Calculated properties

1. β-mercury diiodate: DFT (r2SCAN) high-frequency dielectric constant ε$_{∞}$ 4.38
2. HgAsO3 (P-31m): DFT (r2SCAN) high-frequency dielectric constant ε$_{∞}$ 4.18
3. Zr$_{2}$O$_{5}$C$_{2}$N$_{2}$ (P$\bar{1}$, triclinic): DFT (r2SCAN) high-frequency dielectric constant ε$_{∞}$ 3.44
4. RbScSe$_{2}$O$_{6}$ (P6$_{3}$mc, hexagonal): DFT (r2SCAN) high-frequency dielectric constant ε$_{∞}$ 3.12, minimum optical vibrational frequency 40 cm^-1, ω$_{max}$(Γ) with LO–TO splitting 920 cm^-1, greatest of the three principal refractive indices 1.84, largest principal Born effective charge of Sc 5.14 e